Simulation summary

| compound | space group | system | functional | BSE-calculated electron–hole binding energy of the lowest-lying spin-singlet exciton [eV] | energy separation from S1 to the first bright excitonic state [meV] | energy spacing from the lowest singlet exciton (S1) to the first nondark one [meV] | total oscillator strength per unit volume of the lowest-energy bright exciton [per nm³] | lowest bright exciton oscillator strength for optimally polarised light [per nm³] | exciton singlet–triplet splitting [meV] |
|---|---|---|---|---|---|---|---|---|---|
| Ra3BiO3Br3 | Pnma | gap: HSE06 | the Bethe-Salpeter equation (on r²SCAN's bands) | 1.133 | 0.000 | 0.000 | 0.17 | 0.5 | 549.5 |